First-principles data

Compound	Space group	Method	net magnetic moment μ [μ_B/atom]
VMnB$_3$	#63	DFT (r2SCAN)	0.0
Sc3Ge2S	Immm	DFT (r2SCAN)	0.0